{"compound": "Ga3Al2N3P2", "space_group": "R3m", "system": "(11-20) surface, 6.8 Å film", "method": "DFT-LDA", "remark": "doubtful: it includes the strain energy of another functional's geometry", "surface energy per unit area [J/m^2]": 0.81}